DFT (r2SCAN) gives YZnAl (P6₃/mmc) an incompressibility of 75 GPa.